{"compound": "1T-zirconium(IV) selenide", "system": "evaluated at temperature T = 300 K", "method": "r2SCAN+rVV10", "median speed (heat carriers along the best direction) [km/s]": 2.3, "median lifetime (heat carriers along the best direction) [ps]": 16}
{"compound": "MnFeS2", "space_group": "P-4m2, no. 115", "system": "evaluated at temperature T = 600 K", "method": "r2SCAN+rVV10", "median speed (heat carriers along the worst direction) [km/s]": 1.2, "median lifetime (heat carriers along the worst direction) [ps]": 11}
{"compound": "Na2PtC2", "space_group": "P-3m1, no. 164", "system": "evaluated at temperature T = 600 K", "method": "r2SCAN", "median speed (heat carriers along the worst direction) [km/s]": 1.3, "median lifetime (heat carriers along the worst direction) [ps]": 7.5}
{"compound": "Sm2OSeF2", "space_group": "P63/m, no. 176", "system": "evaluated at temperature T = 300 K", "method": "r2SCAN", "median speed (heat carriers along the worst direction) [km/s]": 1.5, "median lifetime (heat carriers along the worst direction) [ps]": 26}